Calculated properties

Crystal	Symmetry	Case	Method	Result
MgV2O4	I41/amd	Zn substituting for vanadium (Zn_V), 1 out of 8	r2SCAN+D3(BJ)-ATM	density of states N(E) averaged over approximately E_F ± 0.4 eV 0.403 states/eV per atom; spin polarisation near the Fermi level 7.15 %; total spin moment per cell 1.253 μ_B; largest single-site spin moment (m_max) 1.571 μ_B
Ta3Sn	P4/mmm	Pb substituting for Sn (Pb_Sn), 1 out of 8	r²SCAN	a-axis length 4.447 Å; unit-cell edge length c 3.762 Å; ⟨d_NN⟩ (dopant site, 12-fold coordination) 3.007 Å; relative change in volume per atom 0.346 %